First-principles data

Formula & Functional & Specific resistance [fΩ m²] \\
\hline
a Σ3(111) grain boundary in Mo & LDA (CP2K, unrelaxed, basis: double-ζ polarised, grid ry: 600, mesh ang: 28, reach ang: 12, transmission mesh ang: 130) & 0.809 \\
Σ3(111) Cu bicrystal with C inserted at grain-boundary interstitial site 1 (3× supercell) & LDA (SIESTA, on a learned potential's structure, basis: double-ζ polarised, mesh ang: 28, reach ang: 12, transmission mesh ang: 130) & 0.485 \\
a Σ13(134) grain boundary in Cu with O in hole 1 & r2SCAN (CP2K, on a learned potential's structure, f shell: True, mesh ang: 28, transmission mesh ang: 130) & 0.549 \\